crystal & symmetry & case & method & remark & result \\
\hline
amorphous Al2O3 with a surface F coverage of 7.2 nm⁻² & - & etch step HCl(g) → Cl (on 1 Al) + H (on 1 O), with the surface's O-Al and O-Al parted (HCl splitting its H-Cl bond, starting over Al and O), 1.11 nm² cell & r2SCAN+rVV10 & one patch of a glass that a learned potential made; the surface is metastable, as it has a lower form & highest occupied level of the slab (before the step, relative to vacuum) -8.39 eV; lowest unoccupied level of the slab (before the step, relative to vacuum) -3.91 eV; change in the cell's outward dipole (at the transition state, from the surface before the step) -0.02 e Å \\
(101)-oriented alpha-cristobalite SiO2 with 4.9 Q3 Si-OH surface sites per nm² & - & band of the bend of OH bonded to Si (mixed with the Si-O stretch of OH bonded to Si; the higher in wavenumber of 2 such; one mode per cell) at the reacting site before the step O-HfCl3* + HCOOH → O-HfCl2(O2CH)* + HCl (earlier: HfCl4 binds at O-H and loses Cl as HCl), 1.6 nm² cell & DFT-PBEsol & such values missed their lab check in r2SCAN+rVV10 & harmonic wavenumber 906 cm-1 \\
an N vacancy near the interface of HfO2 on GaN(0001) & - & 0.9 Å into the GaN from interface 2, the N face, (000-1), of GaN against HfO2, at a site bonded to 3 Ga + 1 Hf & DFT-HSE06 & one site in one model; the defect moves or rebonds away from this site; includes a wider rearrangement of the stack; this method missed its lab check; includes rebonding & mass-weighted displacement ΔQ between the charge states (+3/-1) 28.0 amu^½ Å \\
HfO2 & Pca21 & Mg on Hf's site next to Ta on Hf's site, in its lowest form at each charge & DD-r2SCAN & the supercell may bias an open shell's anisotropy; not checked against measurements & lowest principal value of the elastic dipole (positive if it expands the crystal) (charge -2, Fermi level at the valence band top) -3.0 eV; middle principal value of the elastic dipole (positive if it expands the crystal) (charge -2, Fermi level at the valence band top) 3.3 eV; highest principal value of the elastic dipole (positive if it expands the crystal) (charge -2, Fermi level at the valence band top) 6.8 eV \\
the reactant complex of the gas-phase protolysis SiH(N(CH3)2)3 + HCOOH → Si(N(CH3)2)3(OCHO) + H2 & - & singlet & PBE0-D3(BJ)//ωB97X-D3(BJ) & not checked against measurements & enthalpy at 298 K relative to the separated reactants -42.8 kJ/mol \\
clean Ru(0001) & - & band of the antisymmetric Ru-C stretch of CH2 bonded to three Ru (mixed with the twist of CH2 bonded to three Ru; the higher in wavenumber of 2 such; one mode per cell) at the reacting site after the step Me* → CH2* + H* (earlier: Me is adsorbed alone), 1.0 nm² cell & r2SCAN+rVV10 & not checked against measurements; the product may have lower forms & infrared intensity (per cell, field normal to the surface) 0.0 km/mol \\
the reaction Ir(C2H4)2(acac)* → Ir(C2H4)(acac)* + C2H4* on Ir(211) precovered with 5.5 H per nm² & - & 1.82 nm² cell, acac: acetylacetonate & RPBE//rev-vdW-DF2 & DFT didn't follow the whole path & energy of the transition state relative to the gas-phase reactant 0.81 eV \\
ScF3(100) surface at its five-coordinated site & - & ligand transfer F* + HCOOH → HCOO* + HF, which hands HCOO to a top Sc atom (originally bonded to 5 F), 1.62 nm² cell & r2SCAN+rVV10 & - & zero-point correction to the activation barrier (from the adsorbed state) -0.05 eV; zero-point correction to the transition-state energy (relative to the separated reactants) 0.02 eV; zero-point correction to the adsorption energy before reaction 0.07 eV \\
Si(111):H (one H per top-layer Si) & - & reaction Si-H* + SiH(NMe2)3 → Si-SiH(NMe2)2* + HNMe2 (ligand exchange on a hydrogen-ended surface), 1.15 nm² cell & HSE06-D3(BJ)//r2SCAN+rVV10 & not checked against measurements & adsorption energy before reaction (negative if bound) -0.66 eV; reaction energy (from the separated reactants to the separated products) 0.01 eV; reaction energy (from the separated reactants to the adsorbed products, before desorption) -0.42 eV; desorption energy of the gaseous product 0.43 eV \\
O_i in the interfacial region of SiO2 on Si(111) & - & 2.8 Å into the Si from interface 1, bonded to 2 Si at charge 0, Fermi level at the VBM of Si, against O2 molecules & DFT-HSE06 & one site in one model; not checked against measurements & formation energy (charge 0) -2.83 eV \\
Ga replacing As near the interface between an Al2O3 overlayer and cation-terminated In0.5Ga0.5As(001) & - & 2.6 Å into the In0.5Ga0.5As from interface 1, the upper cation-terminated (001) face of In0.5Ga0.5As against Al2O3, at a site bonded to 2 Ga + 2 In & DFT-HSE06 & one site in one model; includes a wider rearrangement of the stack; not converged with the cell's size; this method missed its lab check & effective correlation energy U (charge -1) -0.28 eV \\
H* on Mo(110) at an acac* precoverage of 2.3 nm⁻² & - & 1.75 nm² cell, acac: acetylacetonate & rev-vdW-DF2 & this method missed its lab check on clean surfaces; the layer has a lower arrangement that the search missed; the clean surface's cell may differ in width & change in adsorption energy from the clean surface (positive if weaker) 0.04 eV \\
BaF2 & Fm-3m & fluorite-type structure, in shear on (111) along [11-2], other stresses relaxed & DFT-r2SCAN & past the peak, where the crystal may have given way; past the first instability in r2SCAN & distance between the F-F neighbours that the load stretches most (at 35.9% shear strain) 3.791 Å \\
α-quartz germanium dioxide & - & Mg-on-Ge substitution, in its lowest form at each charge & DFT-r2SCAN & not checked against measurements & relaxation volume (charge -1, Fermi level at the valence band top) 7.0 Å³; relaxation volume (charge -1, Fermi level at the conduction band bottom) 0.4 Å³ \\
Ni2Al3 & P-3m1, #164 & bound N–vacancy pair, with the vacancy on the Al site,, the lowest of the inequivalent Al sites, N next to 4 Al, one Ni atom moved from its own site to a site of Al & DFT-r2SCAN & - & vibrational energy ħω of N in the fixed host (lowest of three modes) 53 meV; vibrational energy ħω of N in the fixed host (middle of three modes) 53 meV; vibrational energy ħω of N in the fixed host (highest of three modes) 78 meV \\
4H-SiC & P63mc & P on C's site next to a vacancy of C, on the quasi-cubic site of C and the quasi-cubic site of C, net spin 0 μB at charge +3 and 1 μB at charge +2 & r2SCAN + one-dimensional multiphonon theory with HSE06 coupling & the pair isn't bound at some charges; from an extrapolated curve; other routes probably dominate; such values missed their lab check badly, and real capture can be far faster & direct multiphonon capture cross-section at 300 K (electron capture at charge +3) 1.1e-22 cm² \\